DFT results

Formula  Symmetry  Case  Functional  Remark  Result
ReMoO6  P4/mmm  -1% biaxial strain in the (001) plane  DFT-LDA  doubtful  shortest bond length from Re to its first coordination sphere 1.833 Å
monoclinic Zr4V4W3Re  C2/m  -  DFT (PBE)  -  shortest bond length from Re to its first coordination sphere 2.623 Å; largest Re–ligand distance in the first coordination shell 2.635 Å